## Co2Nb [P63/mmc, hexagonal], under uniaxial strain of -1% in the [0001] direction
AM05 results
net spin moment: 0.27 μB per atom

## Pt5Pd3Fe [Imm2, orthorhombic], spin polarisation off
PBEsol results
density of states N(E) averaged over approximately E_F ± 0.4 eV: 1.768 states/eV per atom
total energy with respect to the ferromagnetically initialised solution: 1329 meV per Fe atom

## CoCsC4O4 [I-4, tetragonal], -1.5% equibiaxial strain in (001), other strain components zero
r2SCAN results
mean nearest-neighbor separation: 1.421 Å
shortest Co nearest-neighbour distance: 1.737 Å
d_max from Co to its first coordination shell: 1.737 Å

## Zr4NO [Cmmm, orthorhombic]
MACE-MPA-0 (machine-learned potential) results
average volume per atom: 16.4 Å3/atom

## Cu3AsCl3 [Pm, monoclinic]
r2SCAN results
density of states N(E) averaged over approximately E_F ± 0.2 eV: 0.100 states/eV per atom
G_VRH: 14.44 GPa
polycrystalline Young's modulus (Hill): 37.76 GPa
ν_VRH: 0.308
polycrystalline P-wave velocity: 3.538 km/s
polycrystalline transverse sound velocity: 1.865 km/s

## Cu2SiSe3 [Cc, monoclinic], -0.8% biaxial strain parallel to (010)
PBEsol results
direction-averaged hole mass m_h (harmonic mean): 0.146 m₀
energy relative to the unstrained structure: 1.118 meV atom⁻¹
average of the two in-plane principal stresses (tension taken as positive): -1.055 GPa

## Ni2PtCo3W2 [Pmm2, orthorhombic], using the Fe2Co3PtNi2 cell parameters
OFR2 results
density of states N(E) averaged over approximately E_F ± 0.2 eV: 0.783 states/eV per atom

## W2BiNaS8 [C2/m, monoclinic]
PET-MAD-S 1.6 (machine-learned potential) results
remark: without LO-TO splitting
highest Γ-point phonon frequency: 477 cm⁻¹

## CuIr2LiO6 [R3, rhombohedral]
mBEEF results
heat of formation: -0.93 eV per atom

## Mn5Hg [Cmmm]
MACE-MPA-0 (machine-learned potential) results
lowest Γ-point phonon frequency excluding acoustic modes (imaginary reported as negative): 85.63 cm⁻¹

## C3H4I2O2 [P21/c, monoclinic]
DD-RSH-CAM results
theoretical energy gap: 5.71 eV

## Zr3TiO8 [Cmmm]
MACE-MPA-0 (machine-learned potential) results
heat of formation: -3.38 eV per atom

## PdPtBa4 [C2/m, monoclinic]
PBEsol results
density of states N(E) averaged over approximately E_F ± 0.2 eV: 0.453 states/eV per atom

## AgAu2Sb [P4/mmm, tetragonal]
optB88-vdW results
theoretical energy gap: 0.00 eV

## Zn5Zr4Hf [P4/mmm, tetragonal], under uniaxial strain of +0.8% in the [100] direction
HSE06 results
average volume per atom: 18.4 Å3/atom

## Bi3InAg2 [Amm2, orthorhombic], +1% biaxial strain parallel to (001)
r2SCAN results
density of states N(E) averaged over approximately E_F ± 0.2 eV: 0.398 states/eV per atom

## Ga6Te2Se3S [P3m1, trigonal]
HSE06+D3(BJ) results
average volume per atom: 24.7 Å3/atom

## TiCoGe [P63mc]
HSE06 results
average volume per atom: 13.6 Å3/atom

## SnBa6O8 [Fm-3m, cubic]
B1WC results
average volume per atom: 20.2 Å3/atom

## Au3Y2Si [Pmm2, orthorhombic], +1.5% biaxial strain parallel to (100)
r2SCAN results
a: 3.536 Å
unit-cell edge length b: 4.449 Å
cell length c: 8.111 Å
ρ: 10.37 g/cc
mean nearest-neighbor separation: 2.748 Å
shortest Au nearest-neighbour distance: 2.513 Å

## GdCuF6 [R-3m]
PBEsol results
theoretical energy gap: 0.30 eV

## C16H8N2 [P-1, triclinic], P = 4 GPa
HSE06+D3 results
theoretical lowest direct bandgap: 1.871 eV
direction-averaged hole mass m_h (harmonic mean): 1.787 m₀

## HfSn2F8 [C2/m, monoclinic]
r2SCAN+rVV10 results
remark: doubtful: it includes the strain energy of another functional's geometry
heat of formation: -3.19 eV per atom

## Ti2YB2 [I4/mmm, tetragonal], using the LaTi2B2 cell parameters
PBEsol+DMFT results
highest long-lived on-site d-electron moment in the paramagnetic (PM) phase: 0.216 μB
maximum short-time (τ = 0) d-shell moment: 1.585 μB
quasiparticle mass enhancement: 1.168